Simulation summary

Formula  Space group  System  Theory  Remark  Result
V₂Al₃  #12  neutral vanadium-on-Al antisite defect (14-fold site), 30-atom simulation cell  DFT (LDA)  -  density of states within about 0.4 eV of the Fermi level 0.646 states/eV per atom
Zr₄ZnGa  #97  neutral native Zn interstitial, pure-element reservoirs, 24-atom supercell  hybrid DFT (HSE06)  doubtful: it includes the strain energy of another functional's geometry  formation energy 2.06 eV
TaSi2  P3212  Be substituting for Si, 1 in 18  DFT (r2SCAN)  -  substitution energy 0.44 eV
FrCrSe₂  -  (11-20)-oriented slab, thickness: approx. 8 Å, indexing: ordered cell  hybrid DFT (HSE06)  -  computed band gap 1.14 eV